With r2SCAN+rVV10, we obtain for Rh(SH)S (R3m, no. 160) a minimum H–S interatomic distance of 1.40 angstrom and a minimum Rh–S interatomic distance of 2.34 angstrom. Calculations on Cu$_{2}$PtAl (F$\bar{4}$3m, no. 216) with DFT-r2SCAN yield a minimum Cu–Al interatomic distance of 2.57 angstrom, a shortest Cu–Cu bond length of 2.57 angstrom and a minimum Cu–Pt interatomic distance of 2.57 angstrom. With r2SCAN+rVV10, we obtain for RbK2TlI4 (#10) a minimum K–I interatomic distance of 3.48 angstrom, a minimum Tl–I interatomic distance of 3.53 angstrom and a minimum Rb–I interatomic distance of 3.59 angstrom. Calculations on Sn$_{3}$Sb$_{8}$ (R$\bar{3}$m, no. 166) with r2SCAN+rVV10 yield a shortest Sb–Sb bond length of 2.94 angstrom and a minimum Sn–Sb interatomic distance of 2.97 angstrom. Calculations on Mg$_{3}$PdGa (Pm, no. 6) with DFT-r2SCAN yield a minimum Mg–Ga interatomic distance of 2.69 angstrom, a minimum Mg–Pd interatomic distance of 2.69 angstrom and a minimum Pd–Ga interatomic distance of 2.69 angstrom. Calculations on Y$_{8}$AsP$_{3}$Te$_{3}$ (R$\bar{3}$m, no. 166) with r2SCAN+rVV10 yield a minimum Y–P interatomic distance of 2.77 angstrom, a minimum Y–As interatomic distance of 2.87 angstrom and a minimum Y–Te interatomic distance of 3.09 angstrom. With DFT-r2SCAN, we obtain for Na$_{3}$CoO$_{2}$ (P4$_{2}$/mnm, no. 136) a minimum Co–O interatomic distance of 1.75 angstrom and a minimum Na–O interatomic distance of 2.29 angstrom. With r2SCAN+rVV10, we obtain for LiTlZn$_{2}$Br$_{6}$ (C2/c, no. 15) a minimum Zn–Br interatomic distance of 2.38 angstrom, a minimum Li–Br interatomic distance of 2.48 angstrom and a minimum Tl–Br interatomic distance of 3.18 angstrom.